According to ωB97M-V//r²SCAN+rVV10, the ligand transfer F* + BBr3 → Br* + BFBr2, which hands Br to a top Hf atom (originally bonded to 5 F and 3 O) on fluorine-terminated m-HfO₂(-111) with a F surface density of 18.3 nm⁻² (simulation cell with a 1.31 nm² cross-section parallel to the surface) (remark: not checked against measurements; a surface atom is also pulled from its site; the starting site has a lower form; the surface is metastable, as it has a lower form) has a reaction energy (from the separated reactants to the adsorbed products, before desorption) of -0.21 eV.
At the HSE06 on r²SCAN geometries level, a Zn atom (bonded to 4 O; 2.43 Å from the defect) at interstitial H (charge +1; as a hydroxyl; nearest metals Zn at 2.4 Å, In at 2.6 Å, In at 2.7 Å, In at 2.8 Å and In at 2.8 Å) in a-InGaZnO₄ obtained at a quenching rate of 3 K ps⁻¹ (remark: such values missed their lab check; a learned potential made the glass) shows a quadrupole coupling C_Q of ⁶⁷Zn of 28.1 MHz.
According to r²SCAN, (Mg, Ti)-codoped w-AlN with Mg on 12.5% and Ti on 12.5% of cation sites (zero stress, one Al₃₆Mg₆Ti₆N₄₈ special quasirandom structure (SQS)) (remark: the same calculation in r2SCAN+rVV10 missed its lab check) has an electromechanical coupling kt² of 11.3 %.
According to binary-encounter-Bethe (BEB) theory on Hartree-Fock orbitals with an ωB97M-V threshold, gaseous SiMe(OEt)2 (name: diethoxo(methyl)silicon) (remark: not checked against measurements) has a total electron-impact ionization cross section at 50 eV of 17.7 Å², a total electron-impact ionization cross section at 70 eV of 19.1 Å², a total electron-impact ionization cross section at 100 eV of 18.8 Å², a total electron-impact ionization cross section at 200 eV of 15.2 Å², a total electron-impact ionization cross section at 500 eV of 9.00 Å² and a total electron-impact ionization cross section at 1000 eV of 5.48 Å².
At the ωB97M-V/SMD//B3LYP-D4 level, the aqueous cleavage of the Si-O bond of SiF2-O in the ring SiF2O(SiH2O)3 (a cluster model of SiO2) by water (helped by H3PO4) (extra explicit waters: 3, etchant: 1 M, mechanism: associative) (remark: this method missed its lab check; the change with temperature is unreliable) shows a Gibbs energy barrier at 80 °C (largest rise from the reactants or any minimum reached first) of 66.5 kJ/mol, a log10 of the Eyring rate per bond in s⁻¹ (80 °C, 1 mol/L of etchant) of 3.0, a Gibbs energy barrier at 160 °C (largest rise from the reactants or any minimum reached first) of 85.4 kJ/mol and a log10 of the Eyring rate per bond in s⁻¹ (160 °C, 1 mol/L of etchant) of 2.7.
According to ωB97X-D3(BJ), gaseous GeCl(OMe)⁺ (doublet, cation of: chloro(methoxo)germanium) has a Ge-Cl distance of 2.073 Å, a Ge-O distance of 1.714 Å and a Cl-Ge-O angle of 113 degrees.
At the rev-vdW-DF2//r²SCAN+rVV10 level, the removal of one surface atom as PCl3(g) on surface formed by adsorbing HCl on bare InP(110) at an areal density of 6.1 nm⁻² (simulation cell with a 1.47 nm² cross-section parallel to the surface) (remark: not checked against measurements; a rebuilt layer, which a real surface needn't reach; an upper bound) shows a removal energy (at the easiest site found, with any ligands taken from the surface) of 3.69 eV.
At the rev-vdW-DF2 level, the reaction 49/6 NiAl(s) + Ni(tmeda)Cl2(g) → 11/6 Ni5Al3(s) + 2 AlN(s) + 2 C(s) + 1/3 [AlCl3]2(g) + 4 CH4(g) (tmeda: tetramethylethylenediamine) (remark: this method missed its lab check, putting depositions too far uphill) shows an electronic reaction energy of -7.68 eV, a reaction free energy with each gas at 1 bar (200 °C) of -10.17 eV, a reaction free energy with each gas at 1 bar (300 °C) of -10.60 eV and a reaction free energy with each gas at 1 bar (400 °C) of -11.02 eV.
At the r²SCAN-D4//ωB97X-D3(BJ) level, the gas-phase dissociative ionization e⁻ + TiH2Cl2 → TiH2Cl⁺ (rearranged) + Cl + 2 e⁻ (remark: not checked against measurements) shows a thermochemical threshold energy at 0 K of 12.13 eV.
According to harmonic transition-state theory on RPBE//rev-vdW-DF2, the reaction CH2C(O)CHC(CH)O* → CH2C(O)CHC(C)O* + H* on Co(0001) has a log10 of the forward rate constant in s⁻¹ (200 °C) of 6.7, a log10 of the forward rate constant in s⁻¹ (300 °C) of 7.9, a log10 of the forward rate constant in s⁻¹ (400 °C) of 8.7 and a log10 of the backward rate constant in s⁻¹ (300 °C, per site at unit coverages) of 8.5.
At the DD-PBE0 on HSE06 geometries level, a substitutional chromium impurity at the silicon site in 4H-SiC (4H polytype, charge 0, spin 1, on the quasi-cubic site of Si, about C3v symmetry, nucleus: Si with 4 C at 1.88 to 1.89 Å, 5.07 Å from the atom with the most spin) (remark: the isotropic part lacks core polarization) shows an isotropic ²⁹Si hyperfine coupling a of 0.87 MHz and an axial ²⁹Si hyperfine coupling b (A∥ = a + 2b) of -0.08 MHz.
According to ωB97X-D3(BJ), the activated complex through which SiF₄ and SiH₂Cl₂ exchange ligands in the gas phase to form SiClF₃ and SiH₂ClF (reaction path with spin multiplicity 1) has a Si-F distance (forming bond) of 1.82 Å and a Si-F Mayer bond order (forming bond) of 0.61.
At the LDA on r²SCAN+rVV10 geometries level, a t-Hf₀.₅Zr₀.₅O₂ (110) slab in vacuum (P42/nmc, 4 cation layers) (2 H₂O adsorbed on each side of the slab per 26 Å² cell, Hf and Zr on alternating planes, indexed to a 3.6 × 3.6 × 5.2 Å bulk cell) (remark: the same calculation in r2SCAN+rVV10 missed its lab check; the bare film was held to its symmetry) shows an energy change from the bare film (per H2O taken up, negative if favorable) of -2.487 eV.
At the RPBE + defect scattering theory level, a substitutional rhenium impurity in Ir [Fm-3m, no. 225] (remark: spin-orbit coupling would change it) shows a residual resistivity in the dilute limit of 1.35 μΩ cm per at.%.
At the r²SCAN level, interstitial H near the interface of amorphous Hf0.5Zr0.5O2 on amorphous SiO2 (0.1 Å into the amorphous Hf0.5Zr0.5O2 from interface 1, bonded to 1 O at charge +1, bonded to 1 Hf at charge -1, Fermi level at the VBM of amorphous Hf0.5Zr0.5O2, against H2 molecules) (remark: one site in one model; includes a wider rearrangement of the stack; not converged with the cell's size; not checked against measurements) shows a formation energy (charge -1) of 3.36 eV.
According to PBEsol+SOC + Landauer transport, the Σ21 (4-21)[11-2] symmetric tilt grain boundary in fcc Au (remark: the same calculation in r2SCAN missed its lab check) has a specific resistance of 0.292 fΩ m², a mean electron reflection probability of 20.5 % and a Landauer conductance per area of 0.7020 ×10¹⁵ S/m².